| crystal | space group | case | theory | remark | specific surface energy [J/m²] |
|---|---|---|---|---|---|
| LaNi2Al5 (010) | #71 | t_film = 14.0 Å | DFT-PBEsol | - | 1.71 |
| CaYPt2 (110) | #123 | t_film = 7.3 Å | DFT-HSE06 | doubtful: it includes the strain energy of another functional's geometry | 0.99 |
| Ba2Fe2OSe2F2 (100) | #139 | t_film = 6.2 Å | CHGNet 0.3.0 (machine-learned potential) | - | 0.43 |
| Y3Te2S2 (001) | #12 | t_film = 7.2 Å | DFT-r2SCAN | - | 0.42 |
| Ca6AuAg (100) | #139 | t_film = 7.8 Å | DFT-r2SCAN | - | 0.56 |
| CsSrBr3 | R3c | (11-20) surface, 4.2 Å film | DFT-r2SCAN | doubtful: it includes the strain energy of another functional's geometry | 0.24 |
| TiNb10 | C2/m | (001) surface, 18.5 Å film | DFT-r2SCAN | - | 2.54 |
| Zn3SSe2 | Cc | (010) surface, 17.6 Å film | Stillinger-Weber (force field) | - | 1.04 |
| LuPdAl | P-62m | (10-10) surface, 18.6 Å film | MACE-MPA-0 (machine-learned potential) | - | 1.27 |
| CsAcSSe (11-20) | #160 | t_film = 8.9 Å | DFT-r2SCAN | - | 0.55 |
| KBaSb (110) | #216 | t_film = 11.5 Å | DFT-r2SCAN | - | 0.37 |
| Fe5Si | P4/mmm | (101) surface, 10.6 Å film | DFT-PBEsol | - | 2.86 |
| PtAgCu2 (110) | #123 | t_film = 7.9 Å | DFT (LDA) | doubtful: it includes the strain energy of another functional's geometry | 1.89 |
| Ni6Cu5Al (001) | #71 | t_film = 16.0 Å | DFT-PBEsol | - | 2.27 |
| NbV4Mn5 (101) | #123 | t_film = 11.3 Å | DFT-HSE06 | doubtful: it includes the strain energy of another functional's geometry | 3.75 |
| MnCo2 | Cmcm | (010) surface, 19.0 Å film | MACE-MPA-0 (machine-learned potential) | - | 2.24 |
| LaCuO3 (010) | #57 | t_film = 6.3 Å | DFT-HSE06 | - | 0.98 |
| AgCuIn2Te4 | I-42m | (100) surface, 9.5 Å film | DFT-PBEsol | - | 0.70 |
| Cd3Zn2SeTe4 (010) | #44 | t_film = 8.8 Å | PET-MAD-S 1.6 (machine-learned potential) | - | 0.31 |
| CaAuZn3 (110) | #63 | t_film = 15.3 Å | SevenNet-0 (machine-learned potential) | - | 0.61 |
| URuB4 (010) | #65 | t_film = 14.0 Å | DFT-HSE06 | doubtful: it includes the strain energy of another functional's geometry | 3.05 |
| yttrium fluoroselenide (YSeF) | #194 | (10-10)-oriented surface, t_film = 7.0 Å | PET-MAD-S 1.6+D3(BJ) (machine-learned potential) | - | 1.01 |
| Ti4RuCoCu2 (110) | #99 | t_film = 6.5 Å | PET-OMat-S (machine-learned potential) | - | 1.81 |
| Zr5NbC5 (100) | #12 | t_film = 14.7 Å | DFT-r2SCAN | - | 3.62 |
| Ni4Zn (110) | #87 | t_film = 11.8 Å | DFT-PBEsol | - | 2.81 |
| Pd2Ge3 (001) | #62 | t_film = 9.5 Å | optB88-vdW | doubtful: it includes the strain energy of another functional's geometry | 1.22 |
| Cu4MnTe4 (001) | #121 | t_film = 17.7 Å | PET-OMat-S (machine-learned potential) | - | 0.46 |
| Pd4BiAs3 (010) | #44 | t_film = 18.0 Å | HSE12s | doubtful: it includes the strain energy of another functional's geometry | 0.91 |
| SrCu3 | R-3m | (11-20) surface, 4.2 Å film | vdW-DF-cx | - | 1.31 |
| TaNbNi2Al4 | Cm | (010) surface, 5.6 Å film | PET-OMat-S (machine-learned potential) | - | 1.74 |
| TeSe5 (100) | #5 | t_film = 21.1 Å | DFT-PBEsol | - | 0.36 |
| SrMg2PtGe (100) | #107 | t_film = 6.6 Å | PET-MAD-S 1.6 (machine-learned potential) | - | 1.07 |